First-principles data

compound & system & functional & remark & result \\
\hline
α-cristobalite SiO2(101) with 4.9 single silanols per nm² & reaction O-AlBr2* + H → O-AlBr* + HBr (ligand's removal by a hydrogen atom; following O-H* + AlBr3 → O-AlBr2* + HBr; the grafted Al is bonded to one O and one OH of the surface), 1.63 nm² cell & r2SCAN+rVV10 & - & energy of the slab's highest occupied state with respect to vacuum after reaction and desorption of any gaseous byproduct -5.09 eV; vacuum-aligned lowest empty level of the slab after reaction and purge of any gaseous product -2.87 eV; difference in surface-normal dipole per cell, reacted surface without any gaseous product minus the step's starting surface (positive towards the vacuum) 0.13 e Å \\
(2×1)-reconstructed Si(100) surface with each dimer atom capped by a single F & etch step (*Si)2(*SiF)SiF + ClF(g) → (*Si)(*SiF)SiF2 + *SiCl (ClF breaking the Si-Si back bond), A$_{cell}$ = 1.18 nm² & r2SCAN+rVV10 & its k-points omit Γ, so the gap may be too wide & energy of the highest occupied state of the initial slab, referenced to vacuum -6.77 eV; vacuum-referenced lowest unoccupied eigenvalue of the slab prior to the step -5.34 eV \\